Ti3NiGa2 in P4/mmm by r2SCAN meta-GGA → reflectance at 450 nm 51 %, reflectance at 550 nm 50 %, reflectance at 633 nm 49 %, reflectance at 650 nm 50 %
SrPd4SbP2 in P4/mmm by r2SCAN meta-GGA → reflectance at 450 nm 33 %, reflectance at 550 nm 37 %, reflectance at 633 nm 51 %, reflectance at 650 nm 53 %
Ti2Al3 in P4/m by r2SCAN meta-GGA → reflectance at 450 nm 51 %, reflectance at 550 nm 52 %, reflectance at 633 nm 53 %, reflectance at 650 nm 53 %
Ti2NiIrCu2Al2 in P-4m2 by r2SCAN meta-GGA → reflectance at 450 nm 44 %, reflectance at 550 nm 47 %, reflectance at 633 nm 54 %, reflectance at 650 nm 53 %
NbV5Ir2 in P-4m2 by r2SCAN meta-GGA → reflectance at 450 nm 63 %, reflectance at 550 nm 66 %, reflectance at 633 nm 66 %, reflectance at 650 nm 67 %
Sc3NbPt12 in P4/mmm by r2SCAN meta-GGA → reflectance at 450 nm 59 %, reflectance at 550 nm 60 %, reflectance at 633 nm 58 %, reflectance at 650 nm 58 %
CaMgZnIn in F-43m by r2SCAN meta-GGA → reflectance at 450 nm 54 %, reflectance at 550 nm 77 %, reflectance at 633 nm 78 %, reflectance at 650 nm 78 %
Ta3Nb3Ir2 in Pmm2 by r2SCAN meta-GGA → reflectance at 450 nm 65 %, reflectance at 550 nm 63 %, reflectance at 633 nm 64 %, reflectance at 650 nm 63 %